DFT results

According to optB88-vdW//rev-vdW-DF2, Ru(CH2CHCHCH2)(CO)3 adsorbed on Ru(0001) precovered with 7.5 NH per nm² (1.59 nm² cell) (remark: the same calculation in rev-vdW-DF2 missed its lab check on clean surfaces; a ligand is bound by another atom than usual; the layer has a lower arrangement that the search missed; it binds differently on the clean surface) has an adsorption energy relative to that on the clean surface (positive = destabilized) of 1.32 eV.